First-principles data

Formula & Symmetry & Case & Functional & Remark & Result \\
\hline
adsorbed Ru(CO)$_{2}$ on Ru(0001) with preadsorbed O at 9.8 atoms/nm² & - & slab area 1.02 × 10⁻¹⁴ cm² per cell & rev-vdW-DF2 & this method missed its lab check on clean surfaces; a ligand is bound by another atom than usual & E$_{ads}$ − E$_{ads}$(clean surface), positive if weaker 1.08 eV \\
AlN & P6$_{3}$mc & ordered alloy with C substituting for 1 of 8 Al atoms, wurtzite structure, neutral Al$_{7}$CN$_{8}$ supercell, space group Cm, uniaxial tension along [0001], all other stress components relaxed & RPBE & the cell distorts with no load, and only one orientation of that was followed & true stress σ at a tensile strain of 10.8% 25.6 GPa; true stress σ at a tensile strain of 11.2% 25.6 GPa; true stress σ at a tensile strain of 11.6% 25.2 GPa; true stress σ at a tensile strain of 11.9% 24.5 GPa; true stress σ at a tensile strain of 12.5% 19.7 GPa \\
titanium-doped tetragonal-phase Hf$_{0.5}$Zr$_{0.5}$O$_{2}$ (P42/nmc), doping level 12.5% of cation sites & - & on a (111) polar-phase template at -2% epitaxial strain, in its own energetically favored orientation, one Hf$_{14}$Zr$_{14}$Ti$_{4}$O$_{64}$ quasirandom configuration & r2SCAN+rVV10 & the tetragonal cell is distorted, and is tetragonal only on average & Ti effective coordination number 4.8; mean interatomic distance from Ti to its bonded neighbors 1.914 angstrom; Hf effective coordination number 6.4; mean interatomic distance from Hf to its bonded neighbors 2.115 angstrom; Zr effective coordination number 6.6; mean interatomic distance from Zr to its bonded neighbors 2.138 angstrom \\
initially bare Mo(110), then modified (added N: 4.8 per nm²) & - & recoil ejection of N from the surface, kick along the outward normal to the N atom, which has 3 N-Mo bonds to the surface and is outermost, 0.84 nm² cell at 0 K & r2SCAN+rVV10 on r2SCAN geometries & the same calculation in r2SCAN missed its lab check on differences between elements' cohesive energies & energy to remove a neutral N atom to infinity without relaxation 7.26 eV \\
pair of C-on-S defects facing each other across a suspended 2H-MoS$_{2}$ monolayer & - & - & HSE06 & not checked against measurements & pairing energy for neutral pair from neutral constituents (positive means attraction) 0.47 eV \\
GaN:In (8.33 cat%), layered hexagonal structure with the layers fixed flat & - & pinned to the wurtzite polymorph's (0001) surface mesh, biaxial in-plane strain of -2%, cation disorder from a single Ga$_{44}$In$_{4}$N$_{48}$ SQS & r2SCAN+rVV10 & - & Ga effective coordination number 3.1; mean interatomic distance from Ga to its bonded neighbors 1.838 angstrom; In effective coordination number 3.5; mean interatomic distance from In to its bonded neighbors 2.060 angstrom; N effective coordination number 3.0; mean interatomic distance from N to its bonded neighbors 1.844 angstrom \\
amorphous In-Ga oxide (In:Ga = 1:1) & - & In atom (with a share of the trapped electrons; neighbours O at 2.15, 2.15, 2.16 and 2.32 Å; nearest metal Ga at 2.96 Å; 1.74 Å from the defect) at an O vacancy (charge 0; the missing O was bonded to 3 In and 1 Ga; nearest metals In at 1.7 Å, Ga at 1.8 Å, In at 2.2 Å, In at 2.6 Å and Ga at 3.0 Å) & LAK ΔSCF on r2SCAN geometries & not checked against measurements; a learned potential made the glass & In 3d core-level shift (CLS) from the mean In binding energy in the pristine film -0.82 eV \\
SnSe$_{2}$ monolayer on a polar CuBiP$_{2}$Se$_{6}$ monolayer & - & √3×√3 on 1×1, rotated 30°, polar layer strained to match, dipole switched from pointing away from SnSe$_{2}$ to pointing toward it & rev-vdW-DF2 & not checked against measurements & electrostatic potential step change, top minus bottom vacuum 0.547 V; atom-averaged electrostatic potential shift, SnSe$_{2}$ minus polar layer 0.264 V \\
MFM capacitor at V = 0 (film: Pca21 Hf$_{0.5}$Zr$_{0.5}$O$_{2}$ (001), both electrodes: TiN (111) with Ti termination) & - & t = 8 cation planes, cation-ordered alloy, rock-salt TiN strained to lattice-match the film, sharp single-domain model, P measured from the cubic fluorite phase, W substituted for the electrode metal in its first plane at the top interface, P directed toward the top interface & r2SCAN+rVV10 & not checked against measurements & zero-field OOP polarization of the mid-film geometry (ref. cubic fluorite) 59.9 μC cm⁻²; D at the film center 61.6 μC cm⁻²; perpendicular strain ε$_{⊥}$ at the centre of the film, measured from bulk with the same in-plane lattice -0.2 %; mean out-of-plane polar cation–anion off-centring in the bulk material 0.29 angstrom \\
TaSi2 & P6222 & Y migration by the vacancy mechanism, on Ta's site, paired with a vacancy of Ta, rich limits set by the pure elements or spontaneous vacancies, ignoring other compounds & RPBE on r2SCAN geometries & the same calculation in r2SCAN missed its lab check; an upper bound; diffusion in real samples may be far faster & E$_{a}$ for diffusion, equilibrium c$_{v}$, Ta-rich 8.26 eV; E$_{a}$ for diffusion, equilibrium c$_{v}$, Si-rich 6.93 eV \\
cubic diamond (C) & - & C$_{\mathrm{i}}$–Mg$_{\mathrm{C}}$ center, charge -1, spin 1/2, about Cs symmetry, nucleus: Mg with 11 C at 1.88 to 2.58 Å, part of the defect, 3.57 Å from the atom with the most spin & HSE06 & the isotropic part lacks core polarization & ²⁵Mg A-tensor eigenvalue closest to zero 0.00 MHz; principal value of A(²⁵Mg) with the second-largest magnitude -0.18 MHz; ²⁵Mg HFC principal component A$_{ii}$ (largest in magnitude) -0.25 MHz \\
underdense amorphous InGaZnO$_{4}$ of density 5.53 g/cm³ & - & In atom (neighbours O at 2.04, 2.13, 2.13, 2.17 and 2.17 Å; nearest metal Zn at 3.01 Å; 4.26 Å from the defect) at an O vacancy with one H 2.6 Å away (charge 0; as H on metal; the missing O was bonded to 1 Ga and 3 Zn; the metals nearest to the vacant site are Ga at 2.0 Å, Zn at 2.3 Å, Zn at 2.6 Å, Zn at 2.8 Å and Zn at 3.3 Å) & LAK on r2SCAN geometries & a learned potential made the glass; the structure isn't a minimum in HSE06; it may ionize in a larger cell; this form is never the stable one in HSE06 & local s spin magnetization inside the PAW sphere 0.008 electrons; p-orbital spin population in the atom's PAW sphere 0.001 electrons; d contribution to the atomic spin moment inside the PAW sphere 0.000 electrons \\